| crystal | symmetry | case | method | result |
|---|---|---|---|---|
| Y5Sn2Sb2 | Cmce, #64 | 121Sb Mössbauer resonance | r2SCAN+rVV10 | isomer shift against InSb (Sb) 1.54 mm/s; quadrupole coupling (Sb) 1.89 mm/s; field gradient Vzz (Sb) -4.32 ×10²¹ V/m²; field gradient's asymmetry (Sb) 0.52 |
| Li4FeSbO6 | C2, #5 | 121Sb Mössbauer resonance | DFT-r2SCAN | isomer shift against InSb (Sb) 7.93 mm/s; quadrupole coupling (Sb) 0.71 mm/s; field gradient Vzz (Sb) -1.62 ×10²¹ V/m²; field gradient's asymmetry (Sb) 0.65 |
| Rh2SbTe3 | Pm | 121Sb Mössbauer spectrum | DFT-r2SCAN | isomer shift against InSb (Sb) -0.81 mm/s; quadrupole coupling (Sb) -12.59 mm/s; field gradient Vzz (Sb) 28.7 ×10²¹ V/m²; field gradient's asymmetry (Sb) 0.15 |
| Sr8SbAs5 | I-4, #82 | 121Sb Mössbauer resonance | r2SCAN+rVV10 | isomer shift against InSb (Sb) 0.82 mm/s; quadrupole coupling (Sb) -1.75 mm/s; field gradient Vzz (Sb) 4.00 ×10²¹ V/m²; field gradient's asymmetry (Sb) 0.00 |
| K3NpSb2Se6 | C2/m, #12 | 121Sb Mössbauer resonance | r2SCAN+rVV10 | isomer shift against InSb (Sb) -8.36 mm/s; quadrupole coupling (Sb) 0.97 mm/s; field gradient Vzz (Sb) -2.21 ×10²¹ V/m²; field gradient's asymmetry (Sb) 0.00 |
| Zr6GaSb2 | P-62m | 121Sb Mössbauer spectrum | DFT-r2SCAN | isomer shift against InSb (Sb) 2.24 mm/s; quadrupole coupling (Sb) -1.45 mm/s; field gradient Vzz (Sb) 3.32 ×10²¹ V/m²; field gradient's asymmetry (Sb) 0.00 |
| Ba2ZnSbP | P21/m | 121Sb Mössbauer spectrum | r2SCAN+rVV10 | isomer shift against InSb (Sb) 0.97 mm/s; quadrupole coupling (Sb) -4.78 mm/s; field gradient Vzz (Sb) 10.9 ×10²¹ V/m²; field gradient's asymmetry (Sb) 0.78 |
| Sr2Pd3Sb | R-3m | 121Sb Mössbauer spectrum | DFT-r2SCAN | isomer shift against InSb (Sb) 1.68 mm/s; quadrupole coupling (Sb) -7.01 mm/s; field gradient Vzz (Sb) 16.0 ×10²¹ V/m²; field gradient's asymmetry (Sb) 0.00 |
| Na3Nd2SbSe6 | C2/m, #12 | 121Sb Mössbauer resonance | r2SCAN+rVV10 | isomer shift against InSb (Sb) -8.19 mm/s; quadrupole coupling (Sb) 1.18 mm/s; field gradient Vzz (Sb) -2.68 ×10²¹ V/m²; field gradient's asymmetry (Sb) 0.14 |
| Ca2AgSbSe4 | P2/m, #10 | 121Sb Mössbauer resonance | r2SCAN+rVV10 | isomer shift against InSb (Sb) -8.45 mm/s; quadrupole coupling (Sb) 3.62 mm/s; field gradient Vzz (Sb) -8.26 ×10²¹ V/m²; field gradient's asymmetry (Sb) 0.19 |
| BiSnSbO6 | P312, #149 | 121Sb Mössbauer resonance | DFT-r2SCAN | isomer shift against InSb (Sb) 7.86 mm/s; quadrupole coupling (Sb) -1.87 mm/s; field gradient Vzz (Sb) 4.27 ×10²¹ V/m²; field gradient's asymmetry (Sb) 0.00 |
| InVSbO6 | C2/c | 121Sb Mössbauer spectrum | DFT-r2SCAN | isomer shift against InSb (Sb) 7.80 mm/s; quadrupole coupling (Sb) 3.32 mm/s; field gradient Vzz (Sb) -7.57 ×10²¹ V/m²; field gradient's asymmetry (Sb) 0.67 |
| Sc6SbSe5 | C2/m, #12 | 121Sb Mössbauer resonance | DFT-r2SCAN | isomer shift against InSb (Sb) 1.69 mm/s |
| Ti6SnSb | Pm-3, #200 | 121Sb Mössbauer resonance | DFT-r2SCAN | isomer shift against InSb (Sb) 2.85 mm/s; quadrupole coupling (Sb) 0.00 mm/s |
| AgBiSbS4 | Imma, #74 | 121Sb Mössbauer resonance | r2SCAN+rVV10 | isomer shift against InSb (Sb) -4.40 mm/s; quadrupole coupling (Sb) 1.97 mm/s; field gradient Vzz (Sb) -4.50 ×10²¹ V/m²; field gradient's asymmetry (Sb) 0.36 |
| LaIr2SnSb | P4/nmm, #129 | 121Sb Mössbauer resonance | DFT-r2SCAN | isomer shift against InSb (Sb) 2.12 mm/s; quadrupole coupling (Sb) 4.99 mm/s; field gradient Vzz (Sb) -11.4 ×10²¹ V/m²; field gradient's asymmetry (Sb) 0.00 |
| NiSb2O6 | P42/mnm | 121Sb Mössbauer spectrum | DFT-r2SCAN | isomer shift against InSb (Sb) 8.14 mm/s; quadrupole coupling (Sb) 1.98 mm/s; field gradient Vzz (Sb) -4.51 ×10²¹ V/m²; field gradient's asymmetry (Sb) 0.20 |
| Ni5AlSb | P4/mmm, #123 | 121Sb Mössbauer resonance | DFT-r2SCAN | isomer shift against InSb (Sb) 2.14 mm/s; quadrupole coupling (Sb) 3.03 mm/s; field gradient Vzz (Sb) -6.92 ×10²¹ V/m²; field gradient's asymmetry (Sb) 0.00 |
| LaCu2SbAs | P4/nmm, #129 | 121Sb Mössbauer resonance | DFT-r2SCAN | isomer shift against InSb (Sb) 2.05 mm/s; quadrupole coupling (Sb) -0.82 mm/s; field gradient Vzz (Sb) 1.87 ×10²¹ V/m²; field gradient's asymmetry (Sb) 0.00 |
| Y5AuSb2 | Pnma, #62 | 121Sb Mössbauer resonance | r2SCAN+rVV10 | isomer shift against InSb (Sb) 1.76 mm/s; quadrupole coupling (Sb) 2.11 mm/s; field gradient Vzz (Sb) -4.82 ×10²¹ V/m²; field gradient's asymmetry (Sb) 0.89 |
| MnPd9Sb2 | P4/mmm | 121Sb Mössbauer spectrum | DFT-r2SCAN | isomer shift against InSb (Sb) 0.44 mm/s; quadrupole coupling (Sb) -0.16 mm/s; field gradient Vzz (Sb) 0.37 ×10²¹ V/m²; field gradient's asymmetry (Sb) 0.00 |
| K2PaSbO6 | P4/mmm | 121Sb Mössbauer spectrum | DFT-r2SCAN | isomer shift against InSb (Sb) 7.73 mm/s; quadrupole coupling (Sb) -5.69 mm/s; field gradient Vzz (Sb) 13.0 ×10²¹ V/m²; field gradient's asymmetry (Sb) 0.00 |
| BiSbTe3 | P2_1/m, #11 | 121Sb Mössbauer resonance | r2SCAN+rVV10 | isomer shift against InSb (Sb) -6.53 mm/s; quadrupole coupling (Sb) 1.34 mm/s; field gradient Vzz (Sb) -3.05 ×10²¹ V/m²; field gradient's asymmetry (Sb) 0.71 |
| Ba2SbO2SBr | P2_1/m, #11 | 121Sb Mössbauer resonance | r2SCAN+rVV10 | isomer shift against InSb (Sb) -1.01 mm/s; quadrupole coupling (Sb) 14.81 mm/s; field gradient Vzz (Sb) -33.8 ×10²¹ V/m²; field gradient's asymmetry (Sb) 0.12 |